When the (11-20) facet of trigonal As2CaCd2 (No. 164) (6.7 Å film) is calculated with HSE06@PBE, the electron affinity is 4.01 eV.

When the (110) surface of TaNbC2 (P4/mmm) (8.9 Å film) is calculated with WC, the calculated band gap is 0.00 eV.

We ran PBEsol on the (11-20) facet of trigonal CdS2Zn (No. 156) (5.9 Å film) and found that its surface energy is 0.41 J/m2.

When the (110) facet of orthorhombic Ge2N2O (No. 36) (9.8 Å film) is calculated with PBEsol, the surface energy is 1.41 J/m2.

We ran PW91 on an I_Br center in hexagonal Br3Zr (No. 193) (16.7% I) (remark: doubtful) and found that its density of states within about 0.4 eV of the Fermi level is 0.326 states/eV per atom.

When the (11-20) surface of PtSeTe (P3m1) (3.9 Å film) is calculated with PBEsol, the mean distance to the nearest neighbour is 2.448 Å, the distance between the film's outermost nuclei is 1.837 Å and the shortest distance between two atoms is 2.405 Å.

We ran PBE on the (100) facet of orthorhombic GeSe2 (No. 43) (6.9 Å film) and found that its ionization energy is 5.36 eV.

When a 2D sheet of rhombohedral Ag2Cl6Re (No. 148) (2 layers) is calculated with PBE, the net magnetic moment is 0.33 μB/atom.

We ran PBE on trigonal MgNb2O9Pb3 (No. 164) and found that its volume is 13.5 Å³/atom.

We ran PET-OMat-S (machine-learned potential) on the (10-10) facet of trigonal C3TaZr2 (No. 164) (11.2 Å film) and found that its surface energy is 3.06 J/m2.

We ran PBE+D3(BJ) on trigonal Hf2S3Se (No. 164) (remark: doubtful) and found that its static dielectric constant is 34.4.

We ran PBEsol on the (11-20) facet of trigonal AlGa2P2Sb (No. 156) (6.0 Å film) and found that its mean distance to the nearest neighbour is 2.394 Å, its distance between the film's outermost nuclei is 4.953 Å and its shortest distance between two atoms is 2.323 Å.

We ran r2SCAN on a Pt_Se^{0} center (next to 1 Pt and 2 Sn) in monoclinic Pt3S4Se4Sn (No. 10) (24-atom cell, from the pure elements) (remark: doubtful: it includes the strain energy of another functional's geometry) and found that its formation energy is 1.29 eV.

When the (100) surface of HfTi5N6 (C2/m) (19.4 Å film) is calculated with r2SCAN, the work function is 2.73 eV.

We ran r2SCAN on monoclinic C3Ge3PbSi5 (No. 8) and found that its mean distance from Ge to its 4 nearest neighbours is 2.346 Å and its mean distance from C to its 4 nearest neighbours is 2.101 Å.

When a H_i^{0} center in α-Ga4GeO8 (26-atom cell) is calculated with PBE+D3, the calculated widest gap near the Fermi level is 2.178 eV and the calculated gap between filled and empty levels is 0.000 eV.